First-principles data

With DD-PBE0 on HSE06 geometries, we obtain for C on Si's site next to interstitial C in diamond cubic Si in Fd-3m (charge 0, spin 1, about D2d symmetry, nucleus: Si with 4 Si at 2.34 to 2.36 Å, 3.95 Å from the atom with the most spin, mean of 4 alike) a N↑ − N↓ in the atom's Voronoi cell of 0.000 electrons.
Calculations on a missing C atom in 3C-SiC (3C polytype, charge +1, spin 1/2, about Cs symmetry, nucleus: Si with 4 C at 1.88 to 1.89 Å, 5.44 Å from the atom with the most spin, mean of 4 alike) with DFT-HSE06 yield a N↑ − N↓ in the atom's Voronoi cell of 0.008 electrons, a PAW-sphere s spin population of the atom of 0.001 electrons, a p-projected spin magnetization within the atom's PAW sphere of 0.003 electrons and a d-projected spin magnetization within the atom's PAW sphere of 0.001 electrons.
With PBEsol on HSE06 geometries, we obtain for interstitial O in monoclinic HfO2 in P21/c (charge -1, spin 1/2, about C1 symmetry, nucleus: Hf with 8 O at 2.05 to 2.37 Å, 2.35 Å from the atom with the most spin) (remark: this charge is never the stable one) a N↑ − N↓ in the atom's Voronoi cell of -0.003 electrons.
Calculations on Y on Si's site in β-Si3N4 in P63/m (charge 0, spin 1/2, about Cs symmetry, nucleus: Si with 4 N at 1.70 to 1.73 Å, 1.73 Å from the atom with the most spin) with DFT-HSE06 yield a N↑ − N↓ in the atom's Voronoi cell of 0.005 electrons, a PAW-sphere s spin population of the atom of -0.003 electrons, a p-projected spin magnetization within the atom's PAW sphere of -0.006 electrons and a d-projected spin magnetization within the atom's PAW sphere of 0.008 electrons.
With DD-PBE0 on HSE06 geometries, we obtain for N at an interstitial site in alpha-quartz SiO₂ (charge -2, spin 1/2, about C1 symmetry, nucleus: Si with 4 O at 1.58 to 1.63 Å, 4.13 Å from the atom with the most spin) (remark: this charge is never the stable one) a N↑ − N↓ in the atom's Voronoi cell of 0.000 electrons.